Simulation summary

Hg$_{6}$S$_{3}$SeTe$_{2}$ [Cm] by Stillinger-Weber (force field) -> lowest optical phonon at the zone centre (negative if imaginary) 39.73 cm⁻¹
LaCo$_{2}$Ge$_{2}$ [I4/mmm] by DFT (r2SCAN) -> lowest optical phonon at the zone centre (negative if imaginary) 128.5 cm⁻¹
Ti$_{3}$MoNi$_{4}$ [R-3m] by MACE-MPA-0 (machine-learned potential) -> lowest optical phonon at the zone centre (negative if imaginary) 83.49 cm⁻¹
HgBeS$_{2}$ [R3m] by PET-OMAD-S (machine-learned potential) -> lowest optical phonon at the zone centre (negative if imaginary) 63.67 cm⁻¹